Calculated properties

* monoclinic ZrO₂ [P2₁/c, no. 14], Nb_Zr–Y_Zr pair, charge +1, spin 1/2, about C1 symmetry, nucleus: Zr with 7 O at 2.03 to 2.34 Å, 2.17 Å from the atom with the most spin: PBEsol on HSE06 geometries ⁹¹Zr quadrupole coupling constant C_Q 20.1 MHz, atomic spin population (Voronoi partitioning) -0.012 electrons
* Nb-Al compound NbAl₃ [I4/mmm, no. 139], vacancy-mediated Sb diffusion, substitutional on the Al site, paired with V_Al: RPBE on r2SCAN geometries (remark: not checked against measurements) solute–vacancy binding energy (positive = attractive) 0.74 eV
* α-cristobalite SiO2(101) with 4.9 single silanols per nm², O atom (in GeH3O3; bonded to O and Ge) of the adsorbed product of the step O-GeH3* + O3 → O-GeH2(OOOH)* (earlier: Ge2H6 binds at O-H and loses GeH3 as GeH4; GeH3 = germyl), coverage 0.61 per nm²: HSE06 ΔSCF on r2SCAN+rVV10 geometries (remark: not checked against measurements; the product may have lower forms) O 1s core-electron binding energy shift (ΔCEBE) relative to O bound to O in an isolated O₃ molecule -2.99 eV
* isolated Co atom dissolved in a-SiOₓ of composition x = 1.5, net charge -1, Fermi energy at midgap, cell average over ground-state sites: r2SCAN+rVV10 on r2SCAN geometries (remark: not checked against measurements; the glass is a bond-switching model) incorporation energy with respect to bulk Co 2.44 eV, solution energy relative to an isolated Co atom -2.45 eV
* tetragonal P42/nmc ZrO₂ co-doped with Al on 3.12% of cation sites and H on 1.56% of anion sites, relaxed lattice parameters and positions (zero stress), one Zr₃₁AlO₆₃H SQS, no configurational averaging: HSE06 (remark: not checked against measurements) tr(ε_∞)/3 4.71
* near-interfacial V_O in an amorphous La₂O₃/HfO₂ bilayer, both layers amorphous, layer: amorphous HfO₂, distance from interface 1: 0.5 Å, bonded atoms: 2 Hf + 2 La: HSE06 (remark: one site in one model) integrated spin density in charge state -2 0.00 Bohr magnetons, shortest Hf–Hf internuclear distance across the vacancy with defect charge q = -2 3.14 Å
* a Si dangling bond (backed by two Si and one O) with added SH near the interface of HfSiO4 on Si(001), 0.6 Å into the Si from interface 2, the lower (001) face of Si against HfSiO4: HSE06 (remark: one site in one model; shallow levels aren't counted; a lower structure may be missing) stable charge state throughout the Si band gap 0.00 e
* AlN(0001) with 3/4 ML of F (1 ML = one per top-layer Al atom), C atom (bonded to O, and to Al of the surface) of intact adsorbed CO, adsorbate coverage of 1.00 per nm²: r2SCAN ΔSCF on r2SCAN+rVV10 geometries (remark: not checked against measurements; the slab has an unscreened polarization field; a bond of the surface opens) initial-state contribution to the carbon 1s chemical shift from carbon bonded to oxygen in CO vapour 2.02 eV
* vacancy on the Si site near the SiO₂-on-4H-SiC(11̄00) interface, in 4H-SiC at 1.1 Å from interface 2, a (3C, 1O)-coordinated site: r²SCAN (remark: one site in one model; the defect moves or rebonds away from this site; the same calculation in HSE06 missed its lab check) E_t − E_v (+2/+1), 4H-SiC 0.94 eV, E_t − E_v (+1/0), 4H-SiC 1.43 eV
* gaseous La(vinyl)3, name: trivinyllanthanum: binary-encounter-Bethe (BEB) theory on G0W0 levels//ωB97X-D3(BJ) (remark: not checked against measurements) 70 eV total electron ionisation (EI) cross-section 22.8 Å², 100 eV total electron ionisation (EI) cross-section 21.7 Å², 200 eV total electron ionisation (EI) cross-section 16.7 Å², 500 eV total electron ionisation (EI) cross-section 9.58 Å², 1000 eV total electron ionisation (EI) cross-section 5.75 Å²
* the reaction W(CH3)Cl5* → WCl5* + CH3* on W(110): r2SCAN+rVV10//rev-vdW-DF2 (remark: this method puts whole depositions too far uphill) reaction energy relative to isolated adsorbed species, without coadsorbate interactions -3.54 eV
* Sc(MeCp)3 adsorbed on Al/Sc-terminated Al3Sc(111) precovered with 2.0 (MeCp) per nm², periodic surface cell of 2.03 square nanometres: rev-vdW-DF2 (remark: the surface itself rearranges) total net Bader charge summed over the adsorbate atoms -0.17 e, ΔΦ_ads -0.69 eV, harmonic ν_max of the adsorbate 3199 cm^-1